Compound & Case & Functional & Remark & Stable charge across the gap of amorphous La2O3 [e] \\
\hline
substitutional La on an Si site near the amorphous La2O3/amorphous SiO2 interface & 0.6 Å into the amorphous SiO2 from interface 1, at a site bonded to 4 O & TASK & one site in one model; shallow levels aren't counted & -1 \\